Calculated properties

- thermal atomic layer deposition of Mo5Si3 from MoI4 followed by SiH3CH3 on the Si-terminated Mo5Si3(110) surface, doses: 10 Pa for 2 s then 100 Pa for 10 s, with 5 s purges: a mean-field microkinetic model on optB88-vdW//rev-vdW-DF2 (worse than guessing on published processes) (remark: this model missed its lab check; growth from the precursor alone may be false; saturation is unsure, as dense layers rebuild the surface; no growth of Mo5Si3, with solid C favoured; that may be false, as this functional puts deposition too far uphill) net Mo gain per ALD cycle at a substrate temperature of 100 °C 0.00 atoms/nm², net Si gain per ALD cycle at a substrate temperature of 100 °C 0.00 atoms/nm², net Mo gain per ALD cycle at a substrate temperature of 200 °C 0.00 atoms/nm², net Si gain per ALD cycle at a substrate temperature of 200 °C 0.0089 atoms/nm², net Mo gain per ALD cycle at a substrate temperature of 300 °C 0.00 atoms/nm², net Si gain per ALD cycle at a substrate temperature of 300 °C 0.00 atoms/nm²
- gas-phase abstraction Sc(Me-amd)3 + H → Sc(CH3NC(CH3)NCH2)(Me-amd)2 + H2, Me-amd: N,N'-dimethylacetamidinate: PBE0-D3(BJ)//ωB97X-D3(BJ) (remark: the same calculation in ωB97M-V missed its lab check on activation energies) activation enthalpy ΔH‡ at 298 K for the doublet pathway from isolated reactants -10.1 kJ mol⁻¹
- amorphous In-Ga-O with In:Ga = 1:1, O atom (bonded to 3 Ga; 3.03 Å from the defect) at an O vacancy (charge 0; the missing O was bonded to 3 Ga; nearest metals Ga at 1.5 Å, Ga at 1.6 Å, Ga at 2.4 Å, In at 3.4 Å and Ga at 3.4 Å): HSE06 on r²SCAN geometries (remark: such values missed their lab check; a learned potential made the glass) C_Q(¹⁷O) 5.45 MHz
- B atom adsorbed on Mo(110) at a B precoverage of 24.0 nm⁻², supercell area of 1.75 nm²: r²SCAN+rVV10//rev-vdW-DF2 (remark: the same calculation in rev-vdW-DF2 missed its lab check on clean surfaces; the search may have missed a lower arrangement of the layer) formation energy relative to BH3(g) and H2(g) -2.16 eV
- ScF3 bulk (space group Pm-3m), etch reaction ScF3(s) + 3 iPrOH(g) → Sc(OiPr)3(g) + 3 HF(g): r²SCAN+rVV10 net reaction energy per atom removed 5.37 eV
- gaseous ScCl2(NMe2)⁻, doublet, anion of: dichloro(dimethylamido)scandium: ωB97X-D3(BJ) ZPE 2.246 eV
- pristine (-111) facet of m-ZrO2, F atom (bonded to C, and to Zr of the surface) of intact adsorbed CHF3, coverage 0.75 × 10¹⁴ cm⁻²: HSE06 ΔSCF on r²SCAN+rVV10 geometries (remark: its lab check passed, but had no case like this) binding energy Eb of the fluorine 1s level with respect to the vacuum level of the surface without adsorbates (calibrated to one measured line) 693.75 eV
- 2H-WS2 (space group P6_3/mmc, hexagonal), gold-on-tungsten substitution: r²SCAN+rVV10 with HSE06 band edges (remark: spin-orbit coupling matters here, and is left out; less sure for a partly filled d or f shell) donor level (+/0) above Ev 0.24 eV
- orthorhombic zirconium silicide ZrSi2 (space group Cmcm, orthorhombic), magnesium diffusion via vacancies, on Si's site, paired with a Si vacancy, axes c < a < b: RPBE on r²SCAN geometries (remark: not checked against measurements) solute–vacancy binding enthalpy at 0 K (positive when the pair is bound) -0.13 eV
- RhCp(CO)2 adsorbed on Rh(211) precovered with 11.2 H per nm², supercell area of 1.78 nm²: RPBE//rev-vdW-DF2 (remark: the same calculation in rev-vdW-DF2 missed its lab check on clean surfaces; an adsorbate's ring lies on the surface, and has nearly left its metal; a bond is so stretched that an adsorbate may be little more than its pieces; it may split as it lands) weakening of adsorption relative to the clean surface (positive if weaker) 1.38 eV
- interfacial B in the Rh(111)/SiO2(0001) coincidence interface (crystalline SiO2, α-quartz structure, O-terminated), 1 solute per 0.81 nm², 13:4 surface unit cell match, twist angle 13.9°, SiO2 strain -1.5% and -1.5%: r2SCAN (remark: not checked against measurements; an idealized interface, with no sites tried inside the SiO2) impurity segregation energy at the preferred site with respect to an interstitial position in bulk Rh (negative = exothermic) -2.73 eV
- O vacancy near the Al2O3/As-terminated In0.5Ga0.5As(001) interface, 3.6 Å into the amorphous Al2O3 from interface 2, the lower As-terminated (001) face of In0.5Ga0.5As against Al2O3, at a site bonded to 3 Al: HSE06 (remark: one site in one model) net spin polarization N↑ − N↓ in charge state 0 0.00 μ_B, R_min(Al-Al) across the vacancy (charge 0) 2.69 Å
- bare (0001) β-Si3N4, C atom (in C2F3; bonded to 2 F and C, and to Si of the surface) of reacted hexafluorobutadiene (split into C2F3 (on N and Si), C2F2 (on N and Si) and F (on Si)), coverage 0.67 × 10¹⁴ cm⁻²: PBEsol ΔSCF on r²SCAN+rVV10 geometries (remark: its lab check passed, but had no case like this; the surface is metastable, as it has a lower form; other products may be lower; less sure, as electrons probably drifted into a level that the hole pulls down) binding energy Eb of the carbon 1s level with respect to the vacuum level of the surface without adsorbates (calibrated to one measured line) 294.48 eV
- SiH3CH3 adsorbed on Si-terminated CoSi2(111) precovered with 5.4 CH3 per nm², 1.12 nm² cell: rev-vdW-DF2 (remark: the surface itself rearranges) internal C-H bond length of the adsorbate 1.10 Å, internal C-Si bond length of the adsorbate 1.88 Å, internal Si-H bond length of the adsorbate 1.50 Å
- amorphous phase of In-Ga-Zn-O with 1:1:2 cation stoichiometry, O atom (neighbours Ga at 1.86 Å (which has 4 O), Zn at 1.95 Å (4 O), Zn at 1.97 Å (4 O), Zn at 2.00 Å (4 O)), quenched, defect-free, sample ID 7: r²SCAN ΔSCF (remark: not checked against measurements; a learned potential made the glass) oxygen 1s core-level binding energy minus its mean value in the film without defects 0.38 eV
- Ag segregant at the Ta-terminated Rh(111)/WC-type TaN(0001) coincidence interface, solute occupying the most open Rh site, one per 1.00 nm², surface cells matched 16:13, rotated by 13.9°, TaN strained 1.5% and 1.5%: r2SCAN (remark: not checked against measurements; an idealized interface, with no sites tried inside the TaN) impurity segregation energy with respect to the substitutional position in bulk Rh (negative = attractive) 0.12 eV